DFT results

When the (010) surface of Nb₄PTe₄ [Pbam] is calculated with r2SCAN+rVV10, the surface energy is 0.16 J m-2.

We ran r2SCAN+rVV10 on the (213) surface of CaLa₂Te₄ [I4̄2d] and found that its surface energy is 0.66 J m-2.

When the (111) surface of Cu₄InSn [F4̄3m] is calculated with r2SCAN meta-GGA, the surface energy is 0.85 J m-2.

When the (001) surface of Y2Si2O7 [P21/m] is calculated with r2SCAN meta-GGA, the surface energy is 1.08 J m-2.

When the (001) surface of AgIn3As2S2 [P-4m2] is calculated with r2SCAN+rVV10 (remark: may be polar), the surface energy is 0.96 J m-2.

We ran r2SCAN meta-GGA on the (101̄7) surface of Hf₄BN₂ [R3̄m] and found that its surface energy is 1.70 J m-2.

When the (151) surface of Sc₂Al₃ [Fdd2] is calculated with r2SCAN+rVV10, the surface energy is 1.52 J m-2.

When the (100) surface of Mn₂Ge₃O₈ [C2/m] is calculated with r2SCAN meta-GGA, the surface energy is 0.80 J m-2.

We ran r2SCAN meta-GGA on the (001) surface of Li2Ta3N5 [C2/m] and found that its surface energy is 1.38 J m-2.

When the (101̄2) surface of DyMg₂Cu₉ [P6₃/mmc] is calculated with r2SCAN meta-GGA, the surface energy is 1.53 J m-2.

When the (021) surface of Ba₂Zr₃S₈ [C2/m] is calculated with r2SCAN+rVV10, the surface energy is 0.59 J m-2.

We ran r2SCAN+D4 on the (100) surface of TiTe3 [P21/m] and found that its surface energy is 0.21 J m-2.